DFT results

formula	symmetry	method	mean distance from Si to its 3 nearest neighbours [Å]
LaSi2Ge3	Imm2	DFT (r2SCAN)	2.494